We ran DFT (r2SCAN) on Ru substituting for Sn in Cu2ZnSnS4 (I-42m) (1 in 4) and found that its lattice parameter along the a axis is 5.373 Å, its cell parameter along the c axis is 10.74 Å, its avg. dopant–NN distance (4 neighbors) is 2.258 Å and its relative change in mean atomic volume is -2.207 %.
We ran r2SCAN+D3(BJ)-ATM on a neutral selenium vacancy (site 2 of 2) in Se2 V1 (P63/mmc) (36-atom cell, V-rich) (remark: doubtful: it includes the strain energy of another functional's geometry) and found that its defect formation enthalpy ΔHf is -0.1 eV.
We ran DFT (r2SCAN) on the Rh1 Si2 Ti2 (100) surface (P4/mbm) (6.1 Å film) and found that its work function φ is 4.2 eV.
When chalcopyrite BeSiN2 is calculated with SG4 (remark: doubtful), the hole conductivity effective mass (directional harmonic mean) is 0.673 m_0.
When a film, in (100) orientation, of Al3 Ir1 La1 (about 9 Å thick) is calculated with HISS+SOC, the theoretical band gap Eg is 0.0 eV.
We ran SevenNet-l3i5 (machine-learned potential) on Cr1 Rh4 (I4/m) and found that its C44 is 158.8 GPa, its isotropic Poisson ratio (VRH) is 0.354, its longitudinal wave velocity of the polycrystalline aggregate is 5.926 km/s, its shear sound speed (polycrystalline) is 2.819 km/s and its elastic-constant Debye temperature TD is 392.7 K.
We ran hybrid DFT (HSE06) on Mn1 Rh1 Se4 (P2/m) and found that its theoretical band gap Eg is 0.0 eV.
We ran DFT (LDA) on the Cs2 F6 Fe1 Rb1 (110) surface (Fm-3m) (9.7 Å film) and found that its maximum spin magnetic moment on a single atom is 4.280 μB.